{"formula": "Zr2TiPd2Ni2As4", "sg": "Pm, no. 6", "case": "-1.5% equibiaxial strain in (001)", "xc": "GGA-PBEsol", "reflectance at 589 nm [%]": 53.45, "refractive index at 589 nm": 3.410, "extinction coefficient at 589 nm": 3.139, "refractive index at 193 nm": 1.878, "extinction coefficient at 193 nm": 2.176}
{"formula": "C12H12S4", "sg": "P21/c, no. 14", "case": "under 2 GPa", "xc": "r2SCAN+D3(BJ)", "lattice constant a [Å]": 6.038, "lattice constant b [Å]": 13.34, "lattice constant c [Å]": 12.63, "density [g/cm³]": 1.862, "mean distance to the nearest neighbour [Å]": 1.237, "shortest distance from H to its first shell of neighbours [Å]": 1.087}